Calculated properties

compound; space group; system; method; remark; smallest-magnitude principal value of the ¹¹B hyperfine tensor [MHz]; intermediate-magnitude principal value of A(¹¹B) [MHz]; ¹¹B hyperfine tensor eigenvalue of largest magnitude [MHz]; part of the ¹¹B hyperfine constant a_iso due to core-electron spin polarization [MHz]
BN; F-43m; C on B's site next to a vacancy of B, charge +1, spin 3/2, about Cs symmetry, nucleus: B with 4 N at 1.53 to 1.57 Å, 3.08 Å from the atom with the most spin, mean of 2 alike; HSE; in a test radical the isotropic part was over 25% off the all-electron value; -4.15; -6.98; -7.61; 0.60